Simulation summary

InAl$_3$P$_2$As$_2$(11$\bar{2}$0) surface (R3m), 10.0 Å thick film by HSE12+SOC -> electron affinity 4.21 eV
Tl$_2$Cu$_2$SnSe$_4$(110) surface (Fmm2), 4.0 Å thick film by PBEsol -> electron affinity 4.32 eV
MgHfO$_3$(10$\bar{1}$1) surface (R$\bar{3}$), 8.7 Å thick film by r2SCAN+D3(BJ) -> electron affinity 2.40 eV
rutile PbO$_2$(001) surface, 6.8 Å thick film by PBEsol -> electron affinity 6.74 eV